Computed values

1. CdTe (space group F-43m), strained along the (110) plane normal, no lateral cell relaxation: HSE06 on r2SCAN geometries (remark: not checked against measurements; in r2SCAN an instability sets in before the peak) theoretical strength in uniaxial strain estimated at the r2SCAN peak-stress strain 6.67 GPa
2. WC (space group P-6m2), structure type WC, uniaxial strain ⊥ (10-10), laterally clamped: DFT-r2SCAN (remark: not checked against measurements) theoretical strength σ_th without Poisson contraction (uniaxial strain, first Cauchy stress peak) 75.8 GPa, ε_eng at peak tensile stress 21 %, ratio of theoretical strength to longitudinal modulus 0.103